First-principles data

1. ordered LiGaSe0.5S1.5 (space group C2, #5): HSE06 average bond length from S to its 4 closest atoms 2.363 Å, average bond length from Se to its 4 closest atoms 2.468 Å